DFT results

Formula; Symmetry; Method; Result
Ti3MoNi; Cmcm; r2SCAN; "absorption of a small sphere in water (400 to 700 nm) 10 μm²/μm³; absorption of a small sphere in water (700 to 1350 nm) 3.3 μm²/μm³"
CsNi(CN)2Br; I4/mmm; r²SCAN shifted to the HSE06 gap; "refractive index at 589 nm (across c) 1.82; refractive index at 589 nm (along c) 1.90"
ordered CaAuGa0.5Al1.5; Cm; r2SCAN; "permittivity at 633 nm (ε1) 0.67; permittivity at 633 nm (ε2) 24"
Ba5P2O2; Ima2; r²SCAN with spin–orbit coupling; "valence spin splitting 3 meV; conduction spin splitting 0.00 meV"
TiV2Pt; P42/mmc; r2SCAN; energy of formation -0.6 eV/atom
C16H15N3O6; P1; r²SCAN+rVV10; "electrons per atom (filled shells, C 2p) 2.6; band centre from the valence band top (filled shells, C 2p) -5.33 eV; electrons per atom (filled shells, H 1s) 0.6; band centre from the valence band top (filled shells, H 1s) -5.73 eV; electrons per atom (filled shells, O 2p) 4.6; band centre from the valence band top (filled shells, O 2p) -3.61 eV"
MgTi; P4/nmm; r2SCAN; "plasma frequency 3.59 eV; rms Fermi velocity 4.44 ×10⁵ m/s; resistivity times mean free path 20.5 ×10⁻¹⁶ Ω m²; lowest plasma frequency 2.58 eV; highest plasma frequency 4.01 eV; resistivity times mean free path along best axis 16.0 ×10⁻¹⁶ Ω m²"
RbPt3; Pmmn; r2SCAN; states at the Fermi level per eV per atom of its element (Pt 5d) 0.66